First-principles data

Y2VO5 (C2/c) / HSE06 / calculated band-gap energy: 2.76 eV
Bi3In2Se7I (Pnma) / r²SCAN+rVV10 / calculated band-gap energy: 1.47 eV
AgGa₂Te₃I (Cm) / HSE06 / calculated band-gap energy: 1.32 eV
potassium metastannate (K₂SnO₃) (Pnma) / r2SCAN / calculated band-gap energy: 2.91 eV
Ruddlesden-Popper Ba₂ZrO₄ (I4/mmm) / HSE06 / calculated band-gap energy: 4.62 eV
antiperovskite Mn₃PdN (Pm3̄m) / r2SCAN / calculated band-gap energy: 0.00 eV
RbInTe₂ (I4/mcm) / r2SCAN / calculated band-gap energy: 1.48 eV
α-calcium dihydride / r2SCAN / calculated band-gap energy: 3.51 eV
SmHO (P4/nmm) / HSE06 (remark: 4f levels left out) / calculated band-gap energy: 3.01 eV
VFe₄Co (P3m1) / r2SCAN / calculated band-gap energy: 0.00 eV
zinc-blende CuCl (F-43m) / an optimally tuned hybrid with spin-orbit coupling / calculated band-gap energy: 3.41 eV; vs expt.: band gap = 3.4 eV (direct)
MnSb₂F₁₂ (P1̄) / HSE06 / calculated band-gap energy: 4.31 eV
Na₃BiO₃ (I4̄3m) / HSE06 / calculated band-gap energy: 4.13 eV
Ba4Ge3O10 (Cmce) / r²SCANh / calculated band-gap energy: 5.09 eV
Cs2GeCl6 (Fm-3m) / HSE06 / calculated band-gap energy: 3.46 eV
CaPbSe2 (P4/mmm) / HSE06 / calculated band-gap energy: 1.02 eV
InAsSe (Pbam) / r2SCAN / calculated band-gap energy: 1.06 eV
AuSiP (R3m) / HSE06 / calculated band-gap energy: 1.38 eV
Ba3Ta4O12 (Im-3m) / HSE06 / calculated band-gap energy: 0.00 eV
RbCrV₂O₇ (P2/c) / HSE06 / calculated band-gap energy: 3.07 eV
barium indium niobate (Ba₂InNbO₆) (Fm3̄m) / GW (G₀W₀@r²SCAN) / calculated band-gap energy: 5.47 eV
Cr₆O₁₁ (P1̄) / r²SCAN+U+rVV10 / calculated band-gap energy: 0.00 eV
ordered LiMg₀.₅Zn₀.₅N (R3m) / HSE06 / calculated band-gap energy: 2.63 eV
BaAg₂Te₂ (Pnma) / r²SCAN+rVV10 / calculated band-gap energy: 1.10 eV